| compound | space group | theory | shear modulus [GPa] | Young's modulus [GPa] |
|---|---|---|---|---|
| orthorhombic Pd8As | Cmmm, No. 65 | r2SCAN | 53 | 144 |
| Ba2Fe3RuGe4 | C2 | r2SCAN | 23 | 61 |
| cubic MoSi | P213, No. 198 | r2SCAN | 126.3 | 319 |
| cubic Zn11Y | Pm-3m, No. 221 | PBEsol | 57 | 143 |
| hexagonal HfCuO3 | P63/mmc, No. 194 | r2SCAN+U | 66 | 179 |
| tetragonal AuMoTaTi | P4/nmm, No. 129 | r2SCAN | 55.3 | 152 |
| monoclinic Y2CaPo4 | P2/c, No. 13 | r2SCAN+rVV10 | 21 | 51 |
| monoclinic VSCl | P21/m, No. 11 | r2SCAN+rVV10 | 27 | 64 |
| orthorhombic CsAs2Cl7 | Pnma, No. 62 | r2SCAN | 4 | 9 |
| FePd3Si2 | P21/m | r2SCAN | 52 | 144 |
| orthorhombic BeRe2Si3 | Amm2, No. 38 | r2SCAN | 213 | 499 |
| monoclinic Al3O5H | Cc, No. 9 | r2SCAN | 159 | 387 |
| tetragonal CuAgBaGeSe4 | I-4, No. 82 | r2SCAN+rVV10 | 13.3 | 36.5 |
| hexagonal Ru3B4 | P63/mmc, No. 194 | r2SCAN | 115 | 306 |
| orthorhombic Th4Sr2H13 | Pmm2, No. 25 | r2SCAN | 37 | 96 |
| orthorhombic MoMg3N4 | Pmn21, No. 31 | r2SCAN | 60 | 155 |